DFT results

GeIr₂SiTi₂ (space group P6̄m2) was studied in PBEsol (remark: doubtful: the cell and its end members may not have kept one structure), where its enthalpy of mixing ΔH_mix from the P6̄m2 end members TiIrGe and TiIrSi equals 6.051 meV atom⁻¹.